r2SCAN+SOC predicts that SrLa2 (10-10) (P-3m1) (film thickness 16.4 Å) has a density of states within about 0.2 eV of the Fermi level of 1.434 states/eV per atom.

HISS predicts that a (100) surface slab of TiCoPtGa (about 10 Å thick, with aluminum in place of the outermost gallium) has a density of states within about 0.2 eV of the Fermi level of 0.451 states/eV per atom.

LDA gives ordered Sr0.5Ca0.5Ga (010) (Amm2) (film thickness 8.2 Å) a density of states within about 0.2 eV of the Fermi level of 0.629 states/eV per atom.

MVS gives U2PtC2 (110) (I4/mmm) (film thickness 4.9 Å) a density of states within about 0.2 eV of the Fermi level of 0.416 states/eV per atom, a spin polarisation near the Fermi level of 77.30 % and a largest spin moment on one atom of 1.982 μB.

WC predicts that SrRhGa3 (100) (I4mm) (film thickness 6.5 Å) has a density of states within about 0.2 eV of the Fermi level of 0.658 states/eV per atom.

HSE06 gives Cr2Rh3Zn (110) (P4/mmm) (film thickness 8.5 Å) a density of states within about 0.2 eV of the Fermi level of 0.415 states/eV per atom, a spin polarisation near the Fermi level of 48.01 % and a largest spin moment on one atom of 3.618 μB.

PBEsol gives ScHfTi2Sb2 (100) (I4mm) (film thickness 9.9 Å) a density of states within about 0.2 eV of the Fermi level of 1.183 states/eV per atom.

PBEsol predicts that manganese diantimonide (001) (Pa-3) (film thickness 9.7 Å) has a density of states within about 0.2 eV of the Fermi level of 0.740 states/eV per atom, a spin polarisation near the Fermi level of -40.16 % and a largest spin moment on one atom of 2.782 μB.

HSEsol gives the (001) surface of YZn2Ge2 (Cmcm) (7.9 Å film) a density of states within about 0.2 eV of the Fermi level of 0.302 states/eV per atom.

MS-B86bl predicts that Sc4Co2Au (R-3m) has a density of states within about 0.2 eV of the Fermi level of 0.494 states/eV per atom.

PBEsol predicts that TaMn2Ge (Fm-3m) has a density of states within about 0.2 eV of the Fermi level of 0.849 states/eV per atom, a mean Fermi velocity of 2.118 10⁵ m/s, a spin polarisation near the Fermi level of -63.73 % and a largest spin moment on one atom of 0.541 μB.

r2SCAN predicts that Sc2Pt3Sn (10-10) (P-3m1) (film thickness 11.9 Å) has a density of states within about 0.2 eV of the Fermi level of 0.444 states/eV per atom.

r2SCAN gives Ti3MoIr (Cmcm) a density of states within about 0.2 eV of the Fermi level of 0.989 states/eV per atom.

r2SCAN predicts that the (110) surface of NbPt2 (Immm) (9.1 Å film) has a density of states within about 0.2 eV of the Fermi level of 0.573 states/eV per atom.

PBEsol predicts that RbWCl6 (11-20) (R-3m) (film thickness 9.5 Å) has a density of states within about 0.2 eV of the Fermi level of 1.441 states/eV per atom.

r2SCAN gives Ca2W2N5 (001) (C2/m) (film thickness 17.1 Å) a density of states within about 0.2 eV of the Fermi level of 0.272 states/eV per atom.